First-principles data

Q: What does DLPNO-CCSD(T)/CBS//B3LYP-D4 plus ωB97M-V/SMD solvation give for the reaction in which HO2⁻ in water oxidizes the silicon–silicon bond of the Si model cluster SiH2F-SiH3 (3 additional explicit water molecules, 1 M etchant, stepwise oxidation) (remark: this method missed its lab check)?
A: The Gibbs energy barrier at 25 °C (largest rise from the reactants or any minimum reached first) is 32.0 kJ/mol and the log10 of the Eyring rate per bond in s⁻¹ (25 °C, 1 mol/L of etchant) is 7.2.